CsRbAuAs (Ama2) by PET-MAD-S 1.6 (machine-learned potential) => average volume per atom 35.2 Å³ per atom
Ca₃CoO₆ (C2/m) by DFT (PBEsol) => average volume per atom 12.0 Å³ per atom